First-principles data

At the rev-vdW-DF2 level, a (001) film of Ba3Ag2Sn2 (~8 Å thick, indexed on the ordered crystal's axes, outermost Sn replaced by Pb) shows a density of states within about 0.2 eV of the Fermi level of 1.001 states/eV per atom.
At the DFT (r2SCAN) level, a (001) film of Ti2NbGe6 (thickness ≈ 14 Å, indexed as {0001} in the underlying hexagonal cell, Mo substituted for the outermost Ti) shows a density of states within about 0.2 eV of the Fermi level of 0.584 states/eV per atom.
According to HSE03, a tetragonal Ti8Al(001) slab (space group No. 139) (7.9 Å slab) has a density of states within about 0.2 eV of the Fermi level of 0.932 states/eV per atom.
At the BEEF-vdW level, a rhombohedral Ti3AgS6(11-20) slab (space group No. 148) (5.8 Å slab) shows a density of states within about 0.2 eV of the Fermi level of 0.905 states/eV per atom.
According to HSE03, orthorhombic Ta2CN (space group No. 36) has a density of states within about 0.2 eV of the Fermi level of 0.455 states/eV per atom.
At the vdW-DF level, a tetragonal Sc2PtSn(110) slab (space group No. 123) (9.3 Å slab) shows a density of states within about 0.2 eV of the Fermi level of 0.469 states/eV per atom.
At the DFT (r2SCAN) level, the (11-20) surface of W4C3 (space group R-3m) (7.5 Å film) shows a density of states within about 0.2 eV of the Fermi level of 0.438 states/eV per atom.
At the DFT-PBEsol level, the (001) surface of Sr3Pd2Ge4 (space group C2/m) (17.5 Å film) shows a density of states within about 0.2 eV of the Fermi level of 0.446 states/eV per atom.
According to DFT-PBEsol, a tetragonal YIr2P2(100) slab (space group No. 129) (6.1 Å slab) has a density of states within about 0.2 eV of the Fermi level of 0.577 states/eV per atom.
At the r²SCAN+SOC level, tetragonal Cu8Sb (space group No. 139) shows a density of states within about 0.2 eV of the Fermi level of 0.327 states/eV per atom.
At the DFT (r2SCAN) level, a monoclinic Y5CS5(100) slab (space group No. 12) (11.5 Å slab) shows a density of states within about 0.2 eV of the Fermi level of 0.213 states/eV per atom.
According to DFT (r2SCAN), a tetragonal Sr2SnSb2(100) slab (space group No. 127) (4.1 Å slab) has a density of states within about 0.2 eV of the Fermi level of 1.262 states/eV per atom.
According to DFT (LDA), a tetragonal ZrTiAg(001) slab (space group No. 129) (9.3 Å slab) has a density of states within about 0.2 eV of the Fermi level of 1.266 states/eV per atom.
At the DFT (r2SCAN) level, the (110) surface of ZrPdAg (space group I4mm) (7.4 Å film) shows a density of states within about 0.2 eV of the Fermi level of 0.650 states/eV per atom.
At the r²SCAN+D3(BJ)-ATM level, a tetragonal Sc2As(001) slab (space group No. 129) (7.4 Å slab) shows a density of states within about 0.2 eV of the Fermi level of 0.925 states/eV per atom.
According to hybrid DFT (HSE06), a monoclinic Ta5Mo(100) slab (space group No. 12) (4.9 Å slab) has a density of states within about 0.2 eV of the Fermi level of 0.415 states/eV per atom.